Computed values

PtPd4RuSi3 [Amm2, #38] / r2SCAN meta-GGA / ΘD (elastic): 342.3 K
GaIn4B2P7 [Imm2, #44] / MACE-MPA-0 (machine-learned potential) / ΘD (elastic): 313.4 K
Ba4SbTe2Br [I4/mmm, #139] / r2SCAN meta-GGA / ΘD (elastic): 173.7 K
hcp Li [P63/mmc, #194] / HSE12s / ΘD (elastic): 384.8 K [lab value: Debye temperature 355 K (hcp, calorimetric, low-temperature limit)]
IrCoZn6 [Pmm2] / r2SCAN meta-GGA / ΘD (elastic): 317.1 K
In3BSb4 [Amm2, #38] / MACE-MPA-0 (machine-learned potential) / ΘD (elastic): 179.4 K
Al3SbO7 [R3m, #160] / r2SCAN meta-GGA / ΘD (elastic): 619.5 K
NbIrSi [Pnma] / HSE06 hybrid DFT / ΘD (elastic): 472.1 K
FeSbP [Pmn21, #31], at the lattice parameters of RuSbP / DFT (PBEsol) / ΘD (elastic): 434.3 K
GaMn2Nb [Fm-3m, #225], at the lattice parameters of MoMn2Ga / r2SCAN meta-GGA / ΘD (elastic): 383.8 K
GaAgPdBa [R3m, #160] / DFT (PBEsol) / ΘD (elastic): 191.5 K
InZr2Te4 [P2/m, #10] / r2SCAN meta-GGA / ΘD (elastic): 176.6 K